Simulation summary

Formula & Space group & Functional & Result \\
\hline
V$_2$NiO$_6$ & C2/m & PBEsol & bulk modulus 64 GPa \\
ZnCd3Hg2Se4Te2 & Cm & r2SCAN+rVV10 & E$_{form}$ -0.49 eV atom⁻¹ \\